First-principles data

HfSSe, 2D sheet
functional: PBE
ionization energy: 5.81 eV

MoNbTe₄ (space group P-6m2, no. 187), -4.5% [11-20] uniaxial strain
functional: PBE
density of states within about 0.2 eV of the Fermi level: 0.553 states/eV per atom

GeSi7 (space group R3), -4.5% biaxial strain in the (0001) plane, other dimensions held
functional: PBEsol
remark: doubtful
energy relative to the unstrained cell: 53.85 meV/atom

Ni₈Gd₂P (space group Amm2, no. 38)
functional: PBE+U
lattice constant a: 3.905 Å
lattice constant b: 16.22 Å
lattice constant c: 4.869 Å

ZrAl₂SrO₆ (space group R32, no. 155)
functional: PBEsol
lattice constant a: 5.251 Å
lattice constant c: 12.72 Å
density: 5.393 g/cm³
mean distance to the nearest neighbour: 1.952 Å
shortest distance from O to its first shell of neighbours: 1.850 Å
longest distance from O to its first shell of neighbours: 2.063 Å

MnS₂ (space group Pa-3, no. 205), -2.25% [111] uniaxial strain
functional: MACE-MPA-0 (machine-learned potential)
energy relative to the unstrained cell: 4.028 meV/atom
uniaxial stress, positive in tension: -4.177 GPa

BN (space group P-6m2, no. 187), initialized in the P-6m2 phase
functional: rev-vdW-DF2
lattice constant a: 2.511 Å
lattice constant c: 6.477 Å
density: 2.331 g/cm³
mean distance to the nearest neighbour: 1.449 Å
shortest distance from B to another atom: 1.449 Å
measured: a = 2.504, c = 6.661 Å (α, hexagonal); BN (phase not stated): density 2.18 g/cm³ (polycrystal, pyrolytic BN, zero porosity)

SnSrF₄ (space group R-3m, no. 166)
functional: MS2
mean electron mass: 0.62 m_e

ordered Zr₀.₂₅Ti₀.₇₅Si₂ (space group Amm2, no. 38), -1.5% [100] uniaxial strain
functional: PET-MAD-S 1.6 (machine-learned potential)
volume: 14.7 Å³/atom

MoReO₆ (space group P6/mmm, no. 191)
functional: PBEsol
volume: 14.8 Å³/atom

FeCuC₂O₆ (space group R-3, no. 148), in the unit cell of MnFeC₂O₆
functional: AM05+U
largest spin moment on one atom: 4.198 μB

TiWAl (space group P-6m2), at 5 GPa
functional: RPBE
density of states at the Fermi level: 0.453 states/eV per atom
mean Fermi velocity: 4.980 10⁵ m/s